With r²SCAN, we obtain for S substituting for Ti at the (113) twin boundary in C54 TiSi$_2$ (1.4 solute atoms per nm², with a the shortest axis and c the longest) (remark: not checked against measurements) a lowest segregation energy relative to the same kind of site in bulk TiSi$_2$ (negative if bound) of -2.29 eV.